As4Cu3MgSr2 (P-4m2), neutral Cu monovacancy (5-fold site), 40-atom cell by r²SCAN => density of states within about 0.4 eV of the Fermi energy 0.209 states/eV per atom
B2BaRh2 (I4/mmm), neutral Ba monovacancy, 25-atom cell by HSE => density of states within about 0.4 eV of the Fermi energy 0.236 states/eV per atom
Ba2O6ReSr (C2/m), neutral Ba monovacancy, 30-atom cell by HSE => density of states within about 0.4 eV of the Fermi energy 0.306 states/eV per atom
SrMg4Pd2 (P42/mnm) by r²SCAN => density of states within about 0.4 eV of the Fermi energy 0.404 states/eV per atom